Compound  Symmetry  System  Method  Remark  Result
monoclinic Ga₂O₃  -  gallium-site indium complexed with gallium-site calcium (In_Ga–Ca_Ga), charge +1, spin 1, on the Ga site with 6 O at a mean 2.00 Å and the Ga site with 6 O at a mean 2.00 Å, about C1 symmetry, nucleus: Ga with 4 O at 1.80 to 1.91 Å, 1.91 Å from the atom with the most spin  DD-PBE0 on HSE06 geometries  -  ⁶⁹Ga quadrupole coupling constant 35.8 MHz; Voronoi spin population of the atom -0.005 electrons
insertion channel of the gas-phase SiHCl + HfI₄ reaction leading to Hf(SiHClI)I₃  -  -  collision theory for hard spheres 5 Å across  not checked against measurements; no saddle was found, and the real rate may be far lower; may be far slower at low pressure  decadic logarithm of an upper limit on the reaction rate constant in cm³ per molecule per second at 100 °C in the high-pressure limit -9.5; decadic logarithm of an upper limit on the reaction rate constant in cm³ per molecule per second at 200 °C in the high-pressure limit -9.5; decadic logarithm of an upper limit on the reaction rate constant in cm³ per molecule per second at 300 °C in the high-pressure limit -9.4; decadic logarithm of an upper limit on the reaction rate constant in cm³ per molecule per second at 400 °C in the high-pressure limit -9.4
wurtzite AlN  P6₃mc, hexagonal  aluminum-site yttrium (Y_Al), charge +1, spin 1/2, about Cs symmetry, nucleus: Y with 5 N at 2.14 to 2.84 Å, part of the defect, 2.21 Å from the atom with the most spin  DD-PBE0 on HSE06 geometries  the isotropic part lacks core polarization  isotropic hyperfine constant a of yttrium-89 -12.5 MHz; ⁸⁹Y dipolar hyperfine coupling constant T (A∥ = A_iso + 2T) -14.1 MHz
alpha-quartz SiO2  P3221  B on Si's site next to interstitial Cu, net spin 1 μB at charge -1 and 0 μB at charge -2, in a metastable form at charge -1  HSE06  it has rearranged away from the named sites; one charge is never the lowest (negative U); such barriers missed their lab check, and real ones can be far lower  classical electron-capture energy barrier from the crossing of the configuration-coordinate curves, initial charge -1 1.19 eV; Marcus barrier height for electron trapping at the defect with charge -1 0.82 eV
(V_N + F) near the interface of polar-oriented GaN with overlying SiO₂  -  3.9 Å into the GaN from interface 1, the Ga face, (0001), of GaN against SiO2  TASK  one site in one model; a metastable level in HSE06; the same calculation in HSE06 missed its lab check  thermodynamic charge transition level ε(+2/+1) referenced to the GaN valence band maximum 2.46 eV; thermodynamic charge transition level ε(+1/0) referenced to the GaN valence band maximum 2.00 eV
thermal ALD of Ir on Ir(111) from Ir(hfac)(CO)2, then SiH4  -  doses: 10 Pa for 2 s then 100 Pa for 10 s, with 5 s purges, hfac: hexafluoroacetylacetonate  a mean-field microkinetic model on RPBE//rev-vdW-DF2 (worse than guessing on published processes)  this model missed its lab check; the model has no sink for the precursor's carbon, so any that stays limits growth; no growth of Ir, with solid Si favoured; that may be false, as this functional puts deposition too far uphill  net areal density of Ir atoms added per cycle at 200 °C 0.00 atoms/nm²; net areal density of Ir atoms added per cycle at 300 °C 0.00 atoms/nm²; net areal density of Ir atoms added per cycle at 400 °C 0.00 atoms/nm²
Ta(CH₃)₃Cl₂* → Ta(CH₃)₃Cl* + Cl* step on Al-terminated Al₃Ta(110) at a CH₃ precoverage of 7.2 nm⁻²  -  1.4 nm² cell  rev-vdW-DF2  this method missed its lab check on clean surfaces' barriers; the layer has a lower arrangement that the search missed; only an estimate, as no saddle converged  activation energy from the adsorbed reactant 1.68 eV; apparent activation barrier, referenced to the gas-phase reactant 1.32 eV
Gd,Si-codoped polar orthorhombic (Pca2_1) HfO₂ with Gd on 12.5% and Si on 6.25% of the cation sites and compensating vacancies on 3.12% of the O sites  -  stress-free, one quasi-random Hf26Gd4Si2O62 cell  r²SCAN+rVV10  the polar phase is strongly distorted  mean bond length at O sites 2.064 Å
oxygen-vacancy–nitrogen complex near the interface of an amorphous ZrO₂ film on amorphous SiO₂  -  1.2 Å into the amorphous ZrO2 from interface 1  HSE06  one site in one model; the defect moves or rebonds away from this site; includes a wider rearrangement of the stack; not checked against measurements  binding energy of N relative to a free N atom (positive if bound), charge state +1 before and after binding 4.14 eV
C_i near the Al₂O₃/4H-SiC(0001) interface  -  1.7 Å into the 4H-SiC from interface 2, the C face, (000-1), of 4H-SiC against Al2O3, bonded to 2 C at charge +2, bonded to 2 C + 1 Si at charge -2  HISS  one site in one model; includes a wider rearrangement of the stack; the defect moves or rebonds away from this site; not converged with the cell's size; the same calculation in HSE06 missed its lab check  (+2/0) charge transition level above the VBM of 4H-SiC 1.33 eV; (0/-1) charge transition level above the VBM of 4H-SiC 1.88 eV; (-1/-2) charge transition level above the VBM of 4H-SiC 3.16 eV
AlH2Cp adsorbed on Al-terminated Ni2Al3(10-11)  -  -  r²SCAN+rVV10//rev-vdW-DF2  the same calculation in rev-vdW-DF2 missed its lab check on binding energies; an adsorbate's ring lies on the surface, and has nearly left its metal  harmonic ΔG_ads at 200 °C, 10 Pa -1.15 eV; harmonic ΔG_ads at 300 °C, 10 Pa -0.83 eV; harmonic ΔG_ads at 400 °C, 10 Pa -0.51 eV
Mg substituting for Al at the Σ11 (113)[1-10] symmetric tilt grain boundary in L12 Al3Sc  -  one solute atom per 1.11 nm²  PBEsol  not checked against measurements  energy of the solute at its most stable segregation site minus that on a substitutional site in bulk Al₃Sc -0.14 eV